When a (110)-oriented CoPtNi surface (space group #107) (film 5.6 angstroms in thickness) is calculated with EAM (force field), the surface energy is 2.41 J m-2.
When the (10-10) surface of wurtzite CdTe (space group P63mc) (4.0 Å film) is calculated with PBEsol, the surface energy is 0.23 J m-2.
When a (10-10)-oriented TiMoN2 surface (space group #164) (film 7.4 angstroms in thickness) is calculated with PBE (remark: doubtful: it includes the strain energy of another functional's geometry), the surface energy is 2.05 J m-2.
We ran RPBE on a (11-20)-oriented hexagonal antiperovskite Ba3NSb surface (space group #194) (film 11.4 angstroms in thickness) (remark: doubtful: it includes the strain energy of another functional's geometry) and found that its surface energy is 0.53 J m-2.
We ran PW91 on a (11-20)-oriented ordered ZnS0.5Se0.5 surface (space group #160) (film 5.8 angstroms in thickness) (remark: doubtful: it includes the strain energy of another functional's geometry) and found that its surface energy is 0.38 J m-2.
When a (001)-oriented rock-salt MgO surface (film 4.2 angstroms in thickness) is calculated with r²SCAN (remark: doubtful: it includes the strain energy of another functional's geometry), the surface energy is 1.16 J m-2. Experiment gives the (001) surface of MgO (Fm-3m) a surface energy of 1.2 J/m² (rock-salt, (001) face).
When a (100)-oriented Cd3F2Br4 surface (space group #139) (film 16.2 angstroms in thickness) is calculated with SevenNet-l3i5+D3(BJ) (machine-learned potential), the surface energy is 0.17 J m-2.
When a (001)-oriented Ta2WSi6 surface (space group #21) (film 13.0 angstroms in thickness) is calculated with r²SCAN (remark: doubtful: it includes the strain energy of another functional's geometry), the surface energy is 2.34 J m-2.